Calculated properties

Task: estimate the revPBE0 result for Y_In[0] (site 1 of 3) in Ga2 In3 N8 Y3 (Pm) (32-site supercell).
Answer: calculated largest energy gap near the Fermi level 2.685 eV and calculated energy separation between the highest filled and lowest empty states 2.685 eV

Task: estimate the GGA-PBEsol result for Pd4Au5 (Immm).
Answer: E_form -0.08 eV atom⁻¹